Computed values

At the r2SCAN level, the (100) facet of orthorhombic NbPtGe (space group Pnma) (top layer Nb, then Pt) shows a change in distance of the outermost Nb atoms from the slab midplane on relaxation of -0.61 angstrom.